Simulation summary

At the r2SCAN+U level, Fe5O8 (space group Pmna) shows a maximum local magnetic moment of 3.88 μ_B, a volume magnetization μ0M of 0.32 T and an energetic preference for ferromagnetism over the lowest-lying alternative ordering of -253 meV per magnetic atom. According to DFT (r2SCAN), InTaO2 (space group P2_1/m) has a mean atomic volume of 17.5 Å3/atom. According to DFT (r2SCAN), Ta19Ir18Cu3 (space group P4/nmm) has a mean atomic volume of 15.6 Å3/atom. According to DFT (r2SCAN), Rh3F4 (space group Cmmm) has an E_f of -1.06 eV atom⁻¹.